DFT results

An O atom (bonded to 3 Ga; 2.79 Å from the defect) at an O vacancy holding one H (charge -1; as H on metal; the missing O was bonded to 1 In, 1 Ga and 2 Zn; nearest metals Ga at 1.9 Å, Zn at 2.4 Å, Zn at 2.5 Å, In at 2.9 Å and Ga at 3.4 Å) in amorphous InGaZnO4 (cooled at 270 K/ps) was studied in HSE06 on r2SCAN geometries (remark: such values missed their lab check; a learned potential made the glass; it may ionize in a larger cell; metals trap two of the electrons, and in HSE06 such forms are almost never as stable as charge +1), where its ¹⁷O NMR quadrupolar coupling parameter C_Q equals 5.39 MHz.